{"formula": "ZrGaGe", "sg": "Cmcm", "xc": "DFT-r2SCAN", "G-modulus [GPa]": 74, "elastic modulus (E) [GPa]": 183}
{"formula": "K3NaSn3Se8", "sg": "P4/nbm", "xc": "DFT-r2SCAN", "G-modulus [GPa]": 9, "elastic modulus (E) [GPa]": 23}
{"formula": "V5Te8", "sg": "C2/m", "xc": "DFT-r2SCAN", "G-modulus [GPa]": 32, "elastic modulus (E) [GPa]": 79}
{"formula": "Sc5AsS4", "sg": "Immm", "xc": "DFT-r2SCAN", "G-modulus [GPa]": 61, "elastic modulus (E) [GPa]": 153}
{"formula": "Sr3Fe2O4Cl2", "sg": "I4/mmm", "xc": "DFT-r2SCAN", "G-modulus [GPa]": 44, "elastic modulus (E) [GPa]": 110}
{"formula": "MgZr3Tc2", "sg": "P4/mmm", "xc": "DFT-r2SCAN", "G-modulus [GPa]": 50, "elastic modulus (E) [GPa]": 128}
{"formula": "Ca2Hg", "sg": "Pnma", "xc": "r²SCAN+rVV10", "G-modulus [GPa]": 14, "elastic modulus (E) [GPa]": 36}
{"formula": "BiSc3S6", "sg": "P21/m", "xc": "r²SCAN+D4", "G-modulus [GPa]": 38, "elastic modulus (E) [GPa]": 97}